Relaxed structures from a DFT study of a free-standing (001) film of 6 cation layers cut from monoclinic (P21/c) Hf0.5Zr0.5O2; Hf and Zr in alternate planes, with 2 H2O taken up on each face per 27 Å² cell

They can include metastable forms, forms that only their symmetry keeps from distorting, and reference structures, such as a clean host or a free molecule. Many lattices were held, and may come from another functional. Learned potentials proposed many of the starting structures, and made any amorphous part.

A film (8 H, 6 Hf, 28 O and 6 Zr atoms), relaxed in r2SCAN+rVV10:
48
Lattice="5.1087 0 0 0 5.2076 0 0 0 32.2" pbc="T T F"
O 2.287 1.173 6.979
H 2.694 2.059 7.038
H 4.288 4.016 6.994
H 1.32 1.294 7.067
O 3.856 3.767 7.817
O 4.703 1.189 8.12
H 0.615 5.14 8.387
O 1.251 4.415 8.651
Hf 3.103 0.246 8.964
Zr 0.078 2.752 9.346
O 1.879 1.784 9.615
O 3.628 3.969 10.352
O 4.118 1.277 10.62
O 0.815 3.421 11.307
Hf 2.555 2.393 11.567
Zr 4.787 4.978 11.997
O 1.415 0.843 12.25
O 3.192 3.861 12.97
O 3.691 1.341 13.196
O 0.4 4.369 13.927
Hf 2.146 0.215 14.174
Zr 4.353 2.81 14.599
O 0.985 1.749 14.864
O 2.766 3.938 15.577
O 3.267 1.249 15.795
O 5.078 3.425 16.54
Hf 1.717 2.382 16.781
Zr 3.924 4.982 17.209
O 0.557 0.843 17.473
O 2.341 3.861 18.181
O 2.844 1.345 18.396
O 4.645 4.377 19.158
Hf 1.286 0.215 19.379
Zr 3.518 2.798 19.819
O 0.142 1.766 20.085
O 1.917 3.908 20.763
O 2.402 1.199 20.995
O 4.194 3.403 21.809
Hf 0.893 2.438 22.022
Zr 2.955 4.946 22.434
O 4.829 0.827 22.709
H 0.346 0.148 23.058
O 1.39 3.983 23.29
O 2.154 1.426 23.551
H 2.738 2.097 23.924
H 4.987 4.001 24.261
O 4.012 4.053 24.446
H 3.905 4.613 25.221
